At the GGA-PBEsol level, HfCo2Si in P4/mmm shows a Debye temperature (elastic) of 391.9 K.
According to Stillinger-Weber (force field), ordered Cd0.25Hg0.75S in #215 has a Debye temperature (elastic) of 228.6 K.
According to GGA-PBEsol, In3PAs2 in #20 has a Debye temperature (elastic) of 253.4 K.
According to GGA-PBEsol, YPtZn in I4mm has a Debye temperature (elastic) of 214.0 K.
According to MACE-MPA-0 (machine-learned potential), CuAu-ordered Ga2SbAs in P-4m2 has a Debye temperature (elastic) of 254.1 K.
At the GGA-PBEsol level, Sn2RbKO3 in #166 shows a Debye temperature (elastic) of 257.5 K.
According to GGA-PBEsol, SrBa2Si6 in #12 has a Debye temperature (elastic) of 352.4 K.
At the PET-OMAD-S (machine-learned potential) level, ordered Ga0.5Al0.5N in #31 shows a Debye temperature (elastic) of 708.1 K.
At the r²SCAN level, ordered Sc0.75In0.25N in #221 shows a Debye temperature (elastic) of 748.6 K.
At the PET-OMat-S (machine-learned potential) level, ordered Si0.75Ge0.25 in #115 shows a Debye temperature (elastic) of 514.3 K.
At the MACE-MPA-0 (machine-learned potential) level, NbTaLi2O6 in #148 shows a Debye temperature (elastic) of 601.7 K.
According to MACE-MPA-0+D3(BJ) (machine-learned potential), Ge3N2O3 in #63 has a Debye temperature (elastic) of 582.6 K.
At the CHGNet 0.3.0 (machine-learned potential) level, ordered Mg0.5Cd0.5O in #123 shows a Debye temperature (elastic) of 421.6 K.
According to PET-OMat-S (machine-learned potential), Sn2Ag2CuCo3 in #25 has a Debye temperature (elastic) of 251.7 K.
At the MACE-MPA-0 (machine-learned potential) level, RuMo2W3 in #38 shows a Debye temperature (elastic) of 339.5 K.
According to MACE-MPA-0 (machine-learned potential), Al3GaMg6O12 in #8 has a Debye temperature (elastic) of 549.0 K.